Calculated properties

Crystal & Symmetry & Case & Method & Result \\
\hline
Ni4Sb4Ti2Zr & #121 & +1.5% shear strain between [100] and [001] & HSE06 & theoretical electronic band gap 0.95 eV \\
Mo2PtCu & Pmm2 & - & PET-OMat-S (machine-learned potential) & average volume per atom 14.7 A^3/atom \\